First-principles data

Crystal  Symmetry  System  Method  Remark  Work function φ [eV]
tantalum(IV) sulfide  -  Sc atom occupying a Ta lattice site in a sheet, biaxially strained in plane by +4%, doped at 1 in 12  HSE06 hybrid DFT  doubtful: this k-mesh is coarse for a metal  6.23
BiTaS2Se2  Cm  sheet, 2 layers  rVV10  doubtful  5.75
orthorhombic CaBi₂ intermetallic  Cmcm, orthorhombic  (001) slab, slab thickness = 9.0 Å  DFT (PBEsol)  -  3.62
tetragonal Fe₂CoPd intermetallic  P4/mmm, tetragonal  (110) slab, slab thickness = 3.9 Å  DFT (PBE)  -  4.64